Calculated properties

N on O's site in amorphous InGaZnO4 of low density (5.24 g/cm³), at an O site originally bonded to Ga at 1.81 Å, Ga at 1.85 Å, Zn at 2.01 Å by HSE06 (remark: a learned potential made the glass; not checked against measurements, and a related check on crystals missed; the RPA puts such levels lower in energy; one site in one model; may include the glass's own relaxation; includes a lasting rearrangement of the glass) → (1+/1-) charge transition level below the CBM 0.95 eV